near-interface Zn_Al in an a-Al2O3/a-In3GaZn2O8 stack, 0.7 Å from interface 2 in a-Al2O3, coordinated by 5 O | DFT-HSE06 (remark: one site in one model; the glass itself may hold the carrier; this method missed its lab check) | Franck–Condon (vertical) transition level from charge 0 to -1, above E_v of a-In3GaZn2O8: 1.09 eV | E(q = -1, geometry of q = 0) − E(q = -1, relaxed geometry): 0.91 eV | total mass-weighted displacement, 0/-1: 4.2 amu^½ Å